## NbReO6 (R3)
DFT (r2SCAN) results
ε_s: 65.9

## Na2B2O3(OH)2 (P2/c)
hybrid DFT (HSE06) results
ε_s: 6.4